tetragonal Ca2F7K3 [I4/mmm, no. 139] / r²SCAN+D3(BJ)-ATM / average volume per atom: 17.7 Å3/atom
tetragonal ordered Rb0.5K0.5LiSe [P4mm, no. 99] / r²SCAN+D3(BJ) / average volume per atom: 24.8 Å3/atom
orthorhombic AgAl3CaGe2La2 [Amm2, no. 38] / AM05 / average volume per atom: 22.0 Å3/atom
trigonal Cu2P2Zr [P-3m1, no. 164] / WC / average volume per atom: 15.2 Å3/atom